RPBE on r2SCAN+rVV10 geometries gives Hf (single atom) / free-standing 1L h-BN with one V_B (remark: not checked against measurements; leaving the opening costs more) a through-sheet diffusion barrier from where the atom lands of 2.06 eV. DFT-LDA gives a perovskite SrTiO3/SrZrO3 (110) superlattice (layer thicknesses of 1 and 1 cation planes, no external stress, P21 phase, pseudocubic a ≤ b) (remark: not checked against measurements; omits the quantum motion that keeps real SrTiO3 non-polar) an avg. Ti polar shift ∥ a of 0.000 Å, an average polar displacement of Ti along b of 0.000 Å and an avg. Ti polar shift ∥ c of 0.185 Å. GGA-PBEsol predicts that (Zn, Sn)-codoped w-AlN with Zn on 25% and Sn on 25% of cation sites (cell and ions relaxed to zero stress, single Al24Zn12Sn12N48 SQS cell) (remark: the gap is narrow, which makes responses unsure) has a static relative permittivity εr normal to c at constant strain of 11.18 and an εzz (static, z ∥ c) at constant strain of 12.85. HSE06 on r2SCAN+rVV10 geometries predicts that polar orthorhombic (Pca21) Hf0.5Zr0.5O2 with Pb on 3.12% of the cation sites and compensating vacancies on 1.56% of the O sites (zero stress, single Zr16Hf15PbO63 SQS cell, homogeneous polarization switching with polar and spacer layers interchanged) (remark: not checked against measurements; may be too low, as this method's own top may lie elsewhere; another path to the same state is lower) has a ferroelectric switching barrier of 56.4 meV per formula unit. HSE06 + Boltzmann transport with a constant mean free path predicts that Zr2Al3 (space group #43) (r2SCAN-relaxed structure, c < a < b) (remark: not checked against measurements) has a transverse orbital magnetoresistance Δρ/ρ at Bλ = 100 T nm (averaged over three axes) of 1.4 %, a transverse orbital magnetoresistance Δρ/ρ at Bλ = 1000 T nm (averaged over three axes) of 42 %, an orbital magnetoresistance with field parallel to current (average of three axes, B times mean free path = 100 T nm) of 0.48 % and an orbital magnetoresistance with field parallel to current (average of three axes, B times mean free path = 1000 T nm) of 15 %. HSE06 ΔSCF on r2SCAN geometries predicts that aluminum on the hafnium site next to fluorine on the oxygen site in HfZrO4 (space group #7) (polar orthorhombic phase, Hf and Zr in alternate (001) planes, charge 0, on the O site with 2 Hf at 2.04 to 2.13 Å and 1 Zr at 2.17 Å, atom: Al with 5 O at 1.89 to 1.98 Å and 1 F at 1.99 Å, part of the defect) (remark: such values missed their lab check, which had only other elements) has a ΔEB(Al 2p) relative to Al_Hf (q = -1) of 0.32 eV. RPBE//r2SCAN+rVV10 predicts that the reaction O-H* + HfCl4 → O-HfCl3* + HCl (first ligand exchange) on amorphous HfO2 with 6.7 OH per nm² (1.19 nm² cell) (remark: not checked against measurements; one patch of a glass that a learned potential made) has a precursor-state adsorption energy before reaction (negative = bound) of -0.95 eV, a reaction energy with both reactants and products at infinite separation of -0.31 eV, an E(adsorbed products) − E(separated reactants), before desorption of -0.30 eV and a desorption energy of the gaseous product of -0.01 eV. DD-RSH-CAM predicts that Ce on Ga's site in wurtzite GaN (space group P63mc) (remark: less sure for a partly filled d or f shell; not checked against measurements) has an E(+1/0) - E_VBM of 2.54 eV and an E_CBM - E(+1/0) of 1.09 eV. harmonic transition-state theory on rev-vdW-DF2 gives SiBr2I2(ads) → SiBrI2(ads) + Br(ads) on Si-terminated TaSi2(10-12) (remark: this method missed its lab check on barriers; the path may rise further; only an estimate, as no saddle converged; further bonds break past the saddle) a log10(kf/s⁻¹) at 200 °C of 10.4, a log10(kf/s⁻¹) at 300 °C of 10.8, a log10(kf/s⁻¹) at 400 °C of 11.1, a log10 of the reverse rate coefficient in s⁻¹ per surface site at 300 °C, for unit coverages of the reacting species of -2.8 and a log10 of the reaction probability per incident gas molecule at 300 °C of -1.3. GGA-PBEsol gives (La, Na) co-doped Ruddlesden-Popper Sr3Ti2O7 (2 La and 2 Na on Sr sites per 2 formula units) (lowest arrangement found, stress-free, space group Cc, the ideal Ruddlesden-Popper cell's axes a ≤ b, single domain at 0 K and fixed strain) (remark: the same calculation in r2SCAN+rVV10 missed its lab check; a very soft mode makes the permittivity uncertain along one axis; the cell is polar, so this may be a frozen ferroelectric's response) an average static dielectric constant of 64.9, a static dielectric constant ε0 in the a direction of 88.4, a static permittivity in the b direction of 88.4 and an εc(0) of 18.1. CCSD(T)-corrected RPA+rSE//r2SCAN+rVV10 gives EtSH adsorbed on α-cristobalite SiO2(101) with 2.4 OSiMe3 and 2.4 OH per nm² (associative (non-dissociative) adsorption at 0.61 nm⁻²) (remark: not checked against measurements; one of several forms of this termination) an E_slab+ads − E_slab − E_ads,free of -0.48 eV. r2SCAN meta-GGA gives In-vacancy defect near the interface of an amorphous Al2O3 film on amorphous In3GaZn2O8 (z = 2.3 Å into amorphous In3GaZn2O8, with z = 0 at interface 1) (remark: one site in one model; the glass itself may hold the carrier; the defect moves or rebonds away from this site; includes a wider rearrangement of the stack; the same calculation in HSE06 missed its lab check) an E(+2/+1) − EV, with EV of amorphous In3GaZn2O8 of 0.14 eV. LAK on r2SCAN geometries gives As-substituted Si3Ge (P-4m2, 2.08% of Ge atoms replaced, dopant density 2.5×10²⁰ cm⁻³) (ordered-alloy model without spin-orbit coupling, periodic arrangement of neutral dopant atoms, undoped bulk r2SCAN cell dimensions) (remark: not checked against measurements) a Fermi level relative to the conduction band minimum in the rigid-band model of the undoped host with the same number of electrons of 0.226 eV and a D(EF) for rigid bands of the pure host at matched electron density of 2.7e+21 per eV per cm³. GGA-PBEsol gives the band of the Si-H stretch of SiH bonded to three Si (the lower in wavenumber of 2 such; 2 modes per cell) at the reacting site after the step Si-H* + Hf(NEtMe)4 → Si-Hf(NEtMe)3* + HNEtMe on Si(111), with one H on each top Si atom (1.2 nm² cell) (remark: not checked against measurements; the product may have lower forms; rough, from few k-points) an IR intensity per cell summed over both in-plane directions of 0.0 km/mol. PBEsol ΔSCF on r2SCAN+rVV10 geometries predicts that a Si atom (in C4H10NSi; bonded to N, and to 3 Ir of the surface) of reacted SiH3(NEt2) (split into C4H10NSi (on Ir) and 3 × H (on Ir)) on adsorbate-free Ir (111) facet (adsorbed at an areal density of 0.98/nm²) (remark: its lab check passed, but had no case like this; other products may be lower) has a Si 2p3/2 core-level binding energy (CLBE, Fermi-level reference, aligned to one measured peak) of 99.84 eV. LAK on r2SCAN geometries predicts that an O atom (bonded to 1 In and 3 Zn; to 1 In, 1 Ga and 2 Zn without the defect; 2.25 Å from the defect) at an O vacancy (charge +2; the missing O was bonded to 1 In, 1 Ga and 2 Zn; nearest metals Zn at 1.6 Å, In at 2.3 Å, Zn at 2.3 Å, Ga at 2.7 Å and In at 3.4 Å) in a-InGaZnO4 obtained at a quenching rate of 270 K ps⁻¹ (remark: such values missed their lab check; a learned potential made the glass) has a ¹⁷O C_Q of 1.93 MHz.